Compound, System, Functional, Remark, Result
TiO2 with a rutile-type crystal structure, "(111) film at +0.5% biaxial strain, space group C2, the ideal rutile cell's axes a ≤ b, single domain at 0 K and fixed strain", PBEsol, the same calculation in r2SCAN+rVV10 missed its lab check; its symmetry isn't settled; undoped rutile TiO2 comes out much too soft, out-of-plane εr between E = −1 and +1 MV/cm 349; induced out-of-plane polarisation at a field of 1 MV/cm 30.85 μC cm⁻²; electrostatic energy density stored at 1 MV/cm along the film normal 10.79 J/cm³
"SiO2(0001) (α-quartz, 9.7 geminal SiOH/nm²)", "etch step (*O)2SiF2 + CF4(g) → (*O)SiF3 + *OCF3 (CF4 breaking the Si-O back bond), 1.44 nm² supercell", r²SCAN+rVV10, -, change in outward dipole moment per cell from the initial surface to the adsorbed products -0.08 e Å
an isolated pair of neutral F and La atoms, "lowest electronic state found, relative to the separate atoms", scalar-relativistic PBE0, not checked against measurements, interaction potential at an internuclear distance of 0.2 Å 9010.0 eV; interaction potential at an internuclear distance of 0.25 Å 5533.6 eV; interaction potential at an internuclear distance of 0.3 Å 3659.6 eV; interaction potential at an internuclear distance of 0.4 Å 1798.0 eV; interaction potential at an internuclear distance of 0.45 Å 1292.4 eV; interaction potential at an internuclear distance of 0.5 Å 948.7 eV
amorphous InGaZnO_x (In/Ga/Zn molar ratio 1/3/2), O atom (of those within 4 Å) whose 1s level changes most at an O vacancy (charge 0), r²SCAN with a full core hole, such values missed their lab check; a learned potential made the glass, "spectral centroid Ec of the O K-edge absorption over 528–548 eV at 1 eV broadening, calibrated using the measured ZnO peak and averaged over the 4 sites with 2 Ga + 1 Zn coordination 538.80 eV; spectral centroid Ec of the O K-edge absorption over 528–548 eV at 1 eV broadening, calibrated using the measured ZnO peak and averaged over the 3 sites with 1 Ga + 3 Zn coordination 538.76 eV; spectral centroid Ec of the O K-edge absorption over 528–548 eV at 1 eV broadening, calibrated using the measured ZnO peak and averaged over the 3 sites with 1 In + 2 Ga coordination 538.54 eV; O K-edge XAS centroid (528–548 eV, 1 eV broadening, calibrated to the measured ZnO peak, averaged over the 3 O sites bonded to 1 In, 2 Ga and 1 Zn) 538.64 eV; O K-edge XANES onset energy shift with respect to the same atom in the defect-free host, 16-site average -0.17 eV; defect-induced shift of the O K-edge XAS onset for the same atom (lowest of 16 sites) -0.74 eV"